Computed values

Crystal & Space group & Case & Method & Remark & Smallest-magnitude principal value of the ¹⁹F hyperfine tensor [MHz] & Principal value of A(¹⁹F) with the second-largest magnitude [MHz] & Largest-magnitude principal value of the ¹⁹F hyperfine tensor [MHz] & Core contribution to the ¹⁹F Fermi-contact hyperfine coupling [MHz] \\
\hline
HfSiO4 & I41/amd & F on O's site next to Y on Hf's site, charge -1, spin 1/2, about Cs symmetry, nucleus: F with 1 Si at 1.95 Å, 1 Hf at 2.34 Å and 1 Y at 2.34 Å, part of the defect, 1.95 Å from the atom with the most spin & HSE & this charge is never the stable one; in a test radical the isotropic part was over 25% off the all-electron value & -1.05 & -5.31 & -6.07 & 0.40 \\